the reaction Si2* → 2 Si* on Al-terminated RuAl(100) / optB88-vdW//rev-vdW-DF2 (remark: the same calculation in rev-vdW-DF2 missed its lab check) / forward activation barrier from the adsorbed reactant 0.73 eV
breakup of an adsorbed N2 molecule into 2 surface-bound nitrogen atoms on the Si-terminated (112) face of MoSi2 in its tetragonal structure / r2SCAN+rVV10//rev-vdW-DF2 (remark: the same calculation in rev-vdW-DF2 missed its lab check; the surface itself rearranges) / forward activation barrier from the adsorbed reactant 1.06 eV / transition-state level on the energy profile, with the gas-phase reactant as zero 0.94 eV
CH2C(O)O(ads) → CHC(O)O(ads) + H(ads) on the Mo(321) surface / optB88-vdW//rev-vdW-DF2 (remark: the same calculation in rev-vdW-DF2 missed its lab check) / forward activation barrier from the adsorbed reactant 0.61 eV
surface decomposition of CH3CHCH2* to CH3CHCH* + H* on the Si termination of tetragonal-phase WSi2(112) / rev-vdW-DF2 (remark: this method missed its lab check) / forward activation barrier from the adsorbed reactant 1.11 eV / transition-state level on the energy profile, with the gas-phase reactant as zero -0.23 eV
Al(N(CH3)2)2Cl* dissociation to Al(N(CH3)2)Cl* + N(CH3)2* on the Al/Ir termination of IrAl(110) / r2SCAN+rVV10//rev-vdW-DF2 (remark: the same calculation in rev-vdW-DF2 missed its lab check) / forward activation barrier from the adsorbed reactant 0.87 eV / transition-state level on the energy profile, with the gas-phase reactant as zero -2.32 eV
BH2(ads) → BH(ads) + H(ads) on the Ru(0001) surface / rev-vdW-DF2 (remark: this method missed its lab check) / forward activation barrier from the adsorbed reactant 0.19 eV
the reaction Hf(NH3)Cl4* → Hf(NH2)Cl4* + H* on Hf/N-terminated HfN(100) / optB88-vdW//rev-vdW-DF2 (remark: the same calculation in rev-vdW-DF2 missed its lab check; the program warned about an electronic state; a much lower path may exist) / forward activation barrier from the adsorbed reactant 1.73 eV
Mo(NH2)Br* dissociation to Mo(NH)Br* and H* on the Mo/N termination of β-Mo2N(001) / r2SCAN+rVV10//rev-vdW-DF2 (remark: the same calculation in rev-vdW-DF2 missed its lab check; the program warned about an electronic state) / forward activation barrier from the adsorbed reactant 1.23 eV
CF2(ads) → CF(ads) + F(ads) on the Ir(111) surface / r2SCAN+rVV10//rev-vdW-DF2 (remark: the same calculation in rev-vdW-DF2 missed its lab check) / forward activation barrier from the adsorbed reactant 0.32 eV
carbon-depositing step CHCHCC* → CHCHC* + C* on aluminum-terminated Al3Ti(110) / optB88-vdW//rev-vdW-DF2 (remark: the same calculation in rev-vdW-DF2 missed its lab check) / forward activation barrier from the adsorbed reactant 1.29 eV
elementary step NHNH* → 2NH* on the Rh(211) surface / rev-vdW-DF2 (remark: this method missed its lab check) / forward activation barrier from the adsorbed reactant 0.79 eV / transition-state level on the energy profile, with the gas-phase reactant as zero -1.87 eV
SiI2N(C(CH3)(NCH3))(CH3)_ad → Me-amd_ad + SiI2_ad at the (011) surface of IrSi (Si-terminated, axis convention b < a < c), Me-amd: N,N'-dimethylacetamidinate / rev-vdW-DF2 (remark: this method missed its lab check) / forward activation barrier from the adsorbed reactant 0.52 eV
dissociation of SiH3Cl* into SiH2Cl* and H* on the Si-terminated TiSi(210) surface (lattice parameters b < c < a) / RPBE//rev-vdW-DF2 / forward activation barrier from the adsorbed reactant 0.16 eV / transition-state level on the energy profile, with the gas-phase reactant as zero -0.36 eV
elementary step SiF2I* → SiF2* + I* on the Ni-terminated (100) surface of δ-Ni2Si (axes b < a < c) / r2SCAN+rVV10//rev-vdW-DF2 (remark: the same calculation in rev-vdW-DF2 missed its lab check; a bond is so stretched that an adsorbate may be little more than its pieces) / forward activation barrier from the adsorbed reactant 0.26 eV
the reaction Ru(dmbd)(CO)3* → Ru(CH3C(CH2)C(CH2)CH2)(CO)3* + H* on Ru/Si-terminated CsCl-type RuSi(110), dmbd: 2,3-dimethylbutadiene / r2SCAN+rVV10//rev-vdW-DF2 (remark: the same calculation in rev-vdW-DF2 missed its lab check) / forward activation barrier from the adsorbed reactant 1.11 eV / transition-state level on the energy profile, with the gas-phase reactant as zero 0.11 eV
BH2N(C(CH3)(NCH(CH3)2))(CH(CH3)2)* → iPr-amd* + BH2* on Cu(111), iPr-amd: N,N'-diisopropylacetamidinate / RPBE//rev-vdW-DF2 (remark: the reactant is unbound in this method, so this means little) / forward activation barrier from the adsorbed reactant 1.34 eV
decomposition CH3I* → CH3* + I* over Al-terminated γ-TiAl(110) / RPBE//rev-vdW-DF2 / forward activation barrier from the adsorbed reactant 0.74 eV / transition-state level on the energy profile, with the gas-phase reactant as zero 0.73 eV
surface reaction PF3_ads → PF2_ads + F_ads on NiAl(110), Al/Ni termination / optB88-vdW//rev-vdW-DF2 (remark: the same calculation in rev-vdW-DF2 missed its lab check) / forward activation barrier from the adsorbed reactant 0.62 eV / transition-state level on the energy profile, with the gas-phase reactant as zero -0.39 eV
reaction Pt(CH3)(Cp)* → Pt(Cp)* + CH3* on Si-terminated PtSi(011) (axes b < a < c) / rev-vdW-DF2 (remark: this method missed its lab check; the surface itself rearranges; the saddle is mainly another motion than the bond's breaking) / forward activation barrier from the adsorbed reactant 0.34 eV
reaction Ti(CH3NCH2)(N(CH3)2)Cl2* → Ti(N(CH3)2)Cl2* + CH3NCH2* on N/Ti-terminated TiN(100) / r2SCAN+rVV10//rev-vdW-DF2 (remark: the same calculation in rev-vdW-DF2 missed its lab check; the top lies below the separated reactants or products) / forward activation barrier from the adsorbed reactant 1.26 eV
Al(N(CH3)2)(CH3)* → Al(N(CH3)2)* + CH3* on the Al-terminated Al3Ta(110) surface / rev-vdW-DF2 (remark: this method missed its lab check) / forward activation barrier from the adsorbed reactant 1.05 eV
scission of surface-bound Pt(CH3)3 into surface-bound Pt(CH3)2 and CH3 on Pt(111) / optB88-vdW//rev-vdW-DF2 (remark: the same calculation in rev-vdW-DF2 missed its lab check) / forward activation barrier from the adsorbed reactant 0.71 eV
the reaction SiH3I* → SiH3* + I* on Si/Ti-terminated Ti5Si3(0001) / optB88-vdW//rev-vdW-DF2 (remark: the same calculation in rev-vdW-DF2 missed its lab check; the program warned about an electronic state; an adsorbate has partly split; it probably has a faster way to split) / forward activation barrier from the adsorbed reactant 0.42 eV
cleavage of chlorine from surface-bound Si2Cl6, with SiCl2SiCl3 and Cl both staying adsorbed, on NiSi2(111) terminated by silicon / r2SCAN+rVV10//rev-vdW-DF2 (remark: the same calculation in rev-vdW-DF2 missed its lab check) / forward activation barrier from the adsorbed reactant 0.80 eV / transition-state level on the energy profile, with the gas-phase reactant as zero 0.29 eV